Calculated properties

crystal, symmetry, theory, shear modulus (Hill average) [GPa], Young's modulus (Hill average) [GPa], elastic constant C11 [GPa], elastic constant C12 [GPa], elastic constant C44 [GPa], highest zone-centre vibration of the computed cell [cm⁻¹]
Ba6ZrSe2S6, #225, DFT (PBEsol), 24.28, 61.24, 93.46, 17.36, 17.83, 281.4